Simulation summary

trigonal Bi₂Mg₂Ca (space group No. 164), (112̄0)-oriented surface, 9.5 Å thin film; PBE; ionization potential: 4.1 eV
rhombohedral Sn₂Li₅ (space group No. 166); PBE+D3(BJ); N(E) within ~0.4 eV of EF: 0.162 states/eV per atom
Pb3ZrHf2O9 (space group Amm2); PBEsol; density ρ: 9.418 g/cm^3; mean nearest-neighbour distance: 2.097 Å; unit-cell parameter a: 4.109 Å; b-axis lattice constant: 17.50 Å; c-axis length: 5.952 Å; average distance d_avg from Hf to the 5 nearest atoms: 2.064 Å
L12 FePt₃ (space group No. 221), (111)-oriented surface, 8.9 Å thin film; PBEsol (remark: not the ground state); mean nearest-neighbour distance: 2.652 Å; slab thickness d between the centres of the outermost atoms: 6.656 Å; min. internuclear distance: 2.626 Å
trigonal Al₆As₅P (space group No. 157), (101̄0)-oriented surface, 12.0 Å thin film; PET-MAD-S 1.6 (machine-learned potential); specific surface energy: 0.8 J m⁻²
trigonal GeSi₅ (space group No. 156), (112̄0)-oriented surface, hydrogen-terminated film, 7.8 Å thick; PBE; ionization potential: 4.7 eV
rhombohedral FeBiSc₂O₆ (space group No. 146), neutral missing Fe atom, 40 atoms per supercell; PBE; computed largest eigenvalue gap in the neighborhood of the Fermi level: 0.231 eV; computed energy gap between occupied and unoccupied states: 0.000 eV
WMoS3Se (space group P3m1), I substituting for Se, 1 in 4; PBE+D3(BJ); unit-cell parameter a: 3.188 Å; c-axis length: 12.44 Å; ⟨dNN⟩ (dopant site, 3-fold coordination): 2.773 Å; ΔV_atom/V_atom: 1.781 %
orthorhombic MoTiSi₂ (space group No. 31); PET-MAD-S 1.6 (machine-learned potential) (remark: doubtful: it relaxed to a cell whose proportions differ from the given one's by over 8%); bulk modulus K: 175 GPa
ScGaN2 (space group P3m1); HSE03; computed Eg^dir: 3.210 eV
monoclinic MoW₂S₅Se (space group No. 8), isolated sheet, 2L; HSE06@PBE (remark: doubtful); electron affinity: 3.9 eV
rhombohedral Sb₂SeTe₂ (space group No. 160); LDA (remark: doubtful: it includes the strain energy of another functional's geometry); ΔHf: -0.2 eV/atom
trigonal WNbS₂Se₂ (space group No. 156), Cr at the W position, 1-in-4 replacement; rev-vdW-DF2 (remark: doubtful); N(E) within ~0.4 eV of EF: 0.396 states/eV per atom
orthorhombic HgPdCs₂I₃Cl₃ (space group No. 42); PBE; volume: 39 A^3/atom
RuNiGe2 (space group P21), (001) surface, 4.7 Å film; PBEsol; mean nearest-neighbour distance: 2.416 Å; slab thickness d between the centres of the outermost atoms: 3.069 Å; min. internuclear distance: 2.375 Å
monoclinic Al₂GaAs₂Sb (space group No. 8); PET-OMAD-S (machine-learned potential) (remark: without LO-TO splitting); highest optical phonon frequency at Γ: 346 cm⁻¹
rhombohedral ordered Ba₀.₅Sr₀.₅F₂ (space group No. 166); PBE; elastic tensor component C33: 95.14 GPa; elastic tensor component C44: 28.94 GPa; polycrystalline Poisson's ratio ν (Hill average): 0.307; isotropic aggregate VP: 4.589 km/s; transverse sound velocity vt of the polycrystalline aggregate: 2.422 km/s; elastic-constant Debye temperature TD: 303.6 K
ZnMnTe2 (space group P312); PBE (remark: not the ground state); magnetic moment per atom: 1.1 μB/atom
LiGa3 (space group Pm-3m), Hf substituting for Li, 1 in 8; r2SCAN; N(E) within ~0.4 eV of EF: 0.325 states/eV per atom
trigonal Ta₂HfC₃ (space group No. 164), neutral missing Ta atom, 24 atoms per supercell; PBE; N(E) within ~0.4 eV of EF: 0.251 states/eV per atom
β-FeB (space group Pnma); LDA; magnetic moment per atom: 0.5 μB/atom [experiment: saturation moment per atom = 0.56 μB (extrapolated to 0 K)]
tetragonal MoGeSi (space group No. 107), neutral missing Mo atom, 27-atom host supercell, chemical potentials taken from the elemental phases; SevenNet-0 (machine-learned potential); E_f: 1.9 eV
rhombohedral ordered KCl₀.₈Br₀.₂ (space group No. 166), Sr at the K position (site 2 of 3), 20% Sr doping; PBE+D3(BJ) (remark: doubtful); total magnetization of the cell: 0.018 Bohr magnetons; maximum local spin moment: 0.013 Bohr magnetons
BiSbTe3 (space group Cm), sheet, 1 layer; PBE+D3(BJ); ionization potential: 5.1 eV